Simulation summary

r²SCAN with spin–orbit coupling + Boltzmann transport with a constant mean free path run on cubic Ir2P (diiridium phosphide) in Fm-3m, r2SCAN lattice parameters and atomic positions (remark: the same calculation in r2SCAN missed its lab check; the lattice has imaginary phonons at 295 K in one or more functionals) finished: single-band carrier concentration at 295 K from the absolute value of the mean RH = 2.68 ×10²² cm⁻³, Hall mobility μH at 295 K per nanometer of mean free path = 2.47 cm² V⁻¹ s⁻¹
r²SCAN + Boltzmann transport with a constant mean free path run on Y5Ni2Bi in I4/mcm, r2SCAN structure (remark: this method missed its lab check; the bands' parts of the mean Hall coefficient nearly cancel, so unequal scattering could change even its sign) finished: single-band carrier concentration at 295 K from the absolute value of the mean RH = 5.23 ×10²² cm⁻³, Hall mobility μH at 295 K per nanometer of mean free path = 0.395 cm² V⁻¹ s⁻¹
LAK + Boltzmann transport with a constant mean free path run on Pt5ZnAs in P4/mmm, r2SCAN structure (remark: the same calculation in r2SCAN missed its lab check) finished: single-band carrier concentration at 295 K from the absolute value of the mean RH = 1.35 ×10²² cm⁻³, Hall mobility μH at 295 K per nanometer of mean free path = 3.11 cm² V⁻¹ s⁻¹
LAK + Boltzmann transport with a constant mean free path run on tetragonal Lu2Cu2In in P4/mbm, r2SCAN lattice parameters and atomic positions (remark: the same calculation in r2SCAN missed its lab check; so anisotropic that a polycrystal's value can lie far from the mean) finished: single-band carrier concentration at 295 K from the absolute value of the mean RH = 3.77 ×10²² cm⁻³, Hall mobility μH at 295 K per nanometer of mean free path = 1.33 cm² V⁻¹ s⁻¹
r²SCAN with spin–orbit coupling + Boltzmann transport with a constant mean free path run on cubic YMgCu4 in F-43m, r2SCAN lattice parameters and atomic positions (remark: the same calculation in r2SCAN missed its lab check) finished: single-band carrier concentration at 295 K from the absolute value of the mean RH = 8.01 ×10²² cm⁻³, Hall mobility μH at 295 K per nanometer of mean free path = 0.591 cm² V⁻¹ s⁻¹
r²SCAN + Boltzmann transport with a constant mean free path run on orthorhombic Y3Os8B6 in Fmmm, crystal structure from r²SCAN, cell edges a, b, c in order of increasing length (remark: this method missed its lab check) finished: single-band carrier concentration at 295 K from the absolute value of the mean RH = 2.61 ×10²² cm⁻³, Hall mobility μH at 295 K per nanometer of mean free path = 1.52 cm² V⁻¹ s⁻¹
HSE06 + Boltzmann transport with a constant mean free path run on tetragonal YAgSb2 in P4/nmm, r2SCAN lattice parameters and atomic positions (remark: the same calculation in r2SCAN missed its lab check; may not be converged; so anisotropic that a polycrystal's value can lie far from the mean) finished: single-band carrier concentration at 295 K from the absolute value of the mean RH = 1.34 ×10²² cm⁻³, Hall mobility μH at 295 K per nanometer of mean free path = 1.87 cm² V⁻¹ s⁻¹
r²SCAN with spin–orbit coupling + Boltzmann transport with a constant mean free path run on cubic Li2AgPb in F-43m, r2SCAN lattice parameters and atomic positions (remark: the same calculation in r2SCAN missed its lab check) finished: single-band carrier concentration at 295 K from the absolute value of the mean RH = 2.06 ×10²² cm⁻³, Hall mobility μH at 295 K per nanometer of mean free path = 2.10 cm² V⁻¹ s⁻¹